1. PuNi3 (space group Pm-3m): r2SCAN+SOC maximum on-site orbital magnetic moment (absolute value) 2.109 μB